Computed values

Formula	Case	Method	Remark	Initial-state O 1s core-level binding energy shift relative to the O average in the defect-free film [eV]	Change in the atom's initial-state O 1s binding energy on introducing the defect [eV]
amorphous InGaZnO4 of low density (5.53 g/cm³)	O atom (bonded to 1 In, 2 Ga and 1 Zn; 3.92 Å from the defect) at an O vacancy holding one H (charge +1; as H on metal; the missing O was bonded to 2 In and 1 Zn; nearest metals In at 2.1 Å, In at 2.1 Å, Zn at 2.7 Å, Zn at 3.6 Å and Zn at 3.6 Å)	r²SCAN	not checked against measurements; a learned potential made the glass; without the cell's charged background, about 0.2 eV higher per unit of positive charge; with the core hole its sign may differ	0.12	0.18